Computed values

Compound, Space group, Case, Method, Minimum B–Al interatomic distance in charge state -1 [Å], Magnitude of the B displacement from its lattice site for defect charge -1 [Å], Minimum B–Al interatomic distance in charge state -2 [Å], Magnitude of the B displacement from its lattice site for defect charge -2 [Å], Minimum B–Al interatomic distance in charge state -3 [Å], Magnitude of the B displacement from its lattice site for defect charge -3 [Å]
rhombohedral LAO, "R-3c, No. 167", B at the O position, hybrid DFT (HSE06), 2.03, 0.02, 2.01, 0.03, 1.98, 0.01